| Compound | Space group | System | Theory | Electron effective mass [m0] |
|---|---|---|---|---|
| orthorhombic F4Te | P2_12_12_1 | +1.5% [001]/[010] shear strain | PBE+D3(BJ) | 1.24 |